Calculated properties

orthorhombic CaPd2Si (Pnma) | DFT (r2SCAN) | absorptive part of the interband relative permittivity at 3 eV 9.6 | absorptive part of the interband relative permittivity at 5 eV 4.9
triclinic CuGe2O7Rb4 (P-1) | r2SCAN+U | net magnetization 0.00 μB per atom
cubic AgF6NaRb2 (Fm-3m) | DFT (r2SCAN) | n-type DOS effective mass 3.9 m_e | electron effective density of states (Nc) at 300 K 1.9e+20 per cm³ | CB1–CB2 separation within the CBM spin channel 0.11 eV | effective mass of a hole (m*h) 11 m_e | effective hole mass for density of states calculations 11 m_e | valence-band effective DOS at 300 K 8.9e+20 per cm³
trigonal F6FeIn (P-31c) | r2SCAN+SOC | magnetic anisotropy energy density -0.15 MJ/m³ | magnetocrystalline anisotropy (MCA) -0.10 meV per magnetic atom
orthorhombic Cs2F7Fe2O8P3 (Aea2) | r2SCAN+U | cell volume per atom 15.9 Å3/atom
hexagonal DyTlZn (P63/mmc) | DFT (r2SCAN) | mean Bader basin volume V_Bader of Dy 18.6 Å3 | mean Bader basin volume V_Bader of Zn 19.0 Å3 | mean Bader basin volume V_Bader of Tl 30.4 Å3
triclinic Br6CsMnSe (P1) | r2SCAN+U+rVV10 | Br 4p-band center vs. VBM (occupied states) -1.96 eV
tetragonal CoNi4Pd3 (I4/mmm) | DFT (r2SCAN) | magnetization 0.74 T | electron spin polarisation at εF -76 %